Calculated properties

HSE12s run on TiCoAl (space group I4mm) finished: density of states N(E) averaged over approximately EF ± 0.4 eV = 0.609 states/eV per atom
hybrid DFT (HSE06) run on Sc5As4Se (space group I4/m), neutral native Sc interstitial, supercell of 30 atoms finished: density of states N(E) averaged over approximately EF ± 0.4 eV = 0.354 states/eV per atom